Computed values

Co4PtIn5 (space group P4/mmm) | r2SCAN meta-GGA | formation energy 0.05 eV per atom
Ba3Mg2In2 (space group Pbcm) | r2SCAN meta-GGA | formation energy -0.37 eV per atom
MgTiZn3 (space group P-1) | r2SCAN meta-GGA | formation energy -0.08 eV per atom
RbKNbF6 (space group P-31c) | r2SCAN meta-GGA | formation energy -3.23 eV per atom
Ca2Pd6Sn (space group C2/m) | r2SCAN meta-GGA | formation energy -0.63 eV per atom
MgNiAu6 (space group P4/mmm) | r2SCAN meta-GGA | formation energy -0.14 eV per atom
RbAcZnTe3 (space group P21/m) | r2SCAN+rVV10 | formation energy -1.29 eV per atom
Cs2TeOF4 (space group Cmcm) | r2SCAN meta-GGA | formation energy -2.47 eV per atom
SrCa2Ni9 (space group R-3m) | r2SCAN meta-GGA | formation energy -0.06 eV per atom
CeCu2NpO2Se2 (space group P4mm) | r2SCAN meta-GGA | formation energy -2.07 eV per atom
K2UMoO6 (space group I4/mmm) | r2SCAN+U | formation energy -2.59 eV per atom
Nb3GeC (space group Cmcm) | r2SCAN meta-GGA | formation energy -0.64 eV per atom
LaNdN2 (space group R-3m) | r2SCAN meta-GGA | formation energy -1.55 eV per atom
La2RhAu (space group R-3m) | r2SCAN meta-GGA | formation energy -0.82 eV per atom
C6H16Br4N2Pb (space group P21/c) | r2SCAN+rVV10 | formation energy -0.31 eV per atom
Na2CuZnF6 (space group P21/c) | r2SCAN meta-GGA | formation energy -2.53 eV per atom
NaInI4 (space group P21/c) | r2SCAN+rVV10 | formation energy -0.90 eV per atom
Pd7Pt2Ga2 (space group Imm2) | r2SCAN meta-GGA | formation energy -0.35 eV per atom
MgZrInAl (space group Pmmm) | r2SCAN meta-GGA | formation energy -0.37 eV per atom
Gd3CI3 (space group P21/m) | r2SCAN+rVV10 | formation energy -1.21 eV per atom
Mn4Nb2O9 (space group Cc) | r2SCAN+U | formation energy -2.51 eV per atom
ZrCu2Zn9 (space group I41/amd) | r2SCAN meta-GGA | formation energy -0.18 eV per atom
Ta4CrSi3 (space group I4/mcm) | r2SCAN meta-GGA | formation energy -0.56 eV per atom
La6NiRhIn2 (space group P-1) | r2SCAN meta-GGA | formation energy -0.46 eV per atom